LiPd4InGe (P4/mmm), element: Li / a learned potential, harmonic, on a structure that the potential relaxed and DFT didn't / minimum optical mode frequency at Γ from a machine-learning force field (MLFF, imaginary modes negative): 93 1/cm / MLIP highest zone-center phonon frequency without the non-analytical correction: 387 1/cm / lowest phonon frequency at cell-doubling wavevectors from a machine-learning potential (negative if imaginary): 51 1/cm / largest imaginary phonon frequency from a machine-learning potential (given as negative, 0 if none): 0 1/cm / highest phonon frequency from a machine-learned interatomic potential: 389 1/cm / MLIP-predicted mean phonon wavenumber: 175 1/cm
In3TaF6 (P-1) / r²SCAN / formation energy from the elements: -2.5 eV atom⁻¹
cristobalite-type BPO4 (I-4) / DD-r²SCANH / Eg^dir − Eg (DD-r2SCANH): 0.16 eV
Mg2TiO4 (Imma) / r²SCAN / average volume per atom: 11 Å3/atom
Li2HgZrF8 (I-4) / r²SCAN / ρ_calc: 5.42 g/cm3 / E_hull (compound itself excluded from the hull): -6 meV per atom / cohesive energy per atom: 4.54 eV atom⁻¹
LaAgGeS4 (Ama2) / r²SCAN / formation energy from the elements: -1.1 eV atom⁻¹
Cs2TeSe2 (Cmc21) / r²SCAN, of the electrons alone, at long wavelengths / optical anisotropy Δn: 0.704 / refractive index (RI): 2.385
CsLiTlVO4 (Cmc21) / r²SCAN+rVV10 / ρ_calc: 5.41 g/cm3 / E_hull (compound itself excluded from the hull): 29 meV per atom / cohesive energy per atom: 4.85 eV atom⁻¹
CuZr3Te6 (P21/m) / r²SCAN / degree of current spin polarization (negative when minority-spin dominated): 0.0 % / smallest principal value of the plasma frequency tensor: 0.48 eV / maximum directional plasma frequency ωp,max: 2.55 eV / ρ0λ: 68.6 10⁻¹⁶ Ω m² / ρ × λ (best axis): 25.5 10⁻¹⁶ Ω m² / product of bulk resistivity and mean free path along the least favourable axis: 485.8 10⁻¹⁶ Ω m²
MgHgIn (I4mm) / r²SCAN / theoretical band gap: 0.0 eV
MgNi2Si (Fm-3m) / r²SCAN / r2SCAN resistivity of a square wire of width 8 nm at 300 K: 20.6 μΩ cm
Ba2ZnBr3Cl3 (P3) / r²SCAN+rVV10 / formation energy from the elements: -2.2 eV atom⁻¹
PbNi2I3Cl3 (P3) / r²SCAN+rVV10 / average volume per atom: 29 Å3/atom
Pb3(CN2)S2 (C2/m) / r²SCAN+rVV10 / formation energy from the elements: -0.3 eV atom⁻¹
CdI2-type SiS2 (P-3m1) / DD-RSH-CAM / theoretical band gap: 2.6 eV
LuBO3 (P6322) / r²SCAN (remark: without LO-TO splitting) / highest optical phonon frequency at Γ: 1256 1/cm
rock-salt NaI / DD-RSH-CAM with spin-orbit coupling / theoretical excess of the smallest direct bandgap over the fundamental bandgap at the DD-RSH-CAM level: 0.00 eV
CsCl-type LiPb / derived from r²SCAN and from Eliashberg theory (on PBEsol's linear response) / superconducting thermodynamic critical field Bc at T = 0 K: 21 mT
TlCl3 (C2/m) / r²SCAN+rVV10 / average volume per atom: 28 Å3/atom
GaTeCl (Pnnm) / r²SCAN+D4 / effective mass of electrons: 0.47 m_0
BaCdPF (P4/nmm) / HSE / average volume per atom: 23 Å3/atom
Y2SiO4Se (Pbcm) / HSE06, of the electrons alone, at long wavelengths / optical anisotropy Δn: 0.022 / refractive index (RI): 2.139
Re2Cu8Al5 (P-3m1) / r²SCAN+rVV10, from the Fermi surface / direction-averaged plasma frequency: 5.02 eV
Sr3WO6 (P21/c) / r²SCAN, of the electrons alone, at long wavelengths / refractive index (RI): 1.978 / optical anisotropy Δn: 0.027